Simulation summary

1. KVS2O8 [C2/m, no. 12], neutral native vanadium interstitial, periodic cell with 36 atoms: DFT-HSE06 calculated largest gap near EF 2.160 eV, calculated energy gap between occupied and unoccupied states 0.109 eV, M_tot per cell 11 μB, maximum site-projected spin moment 2.418 μB
2. (100)-oriented HgZnSe2 surface [Pna21, no. 33], 14.3 Å thick layer: r2SCAN+D4 calculated bandgap 1.06 eV
3. (110)-oriented Mg2Nb2O7 surface [C2/m, no. 12], 15.5 Å thick layer: r2SCAN+SOC IP 7.53 eV
4. (001)-oriented InHBr surface [C2/m, no. 12], 13.4 Å thick layer: optB88-vdW electron affinity 3.08 eV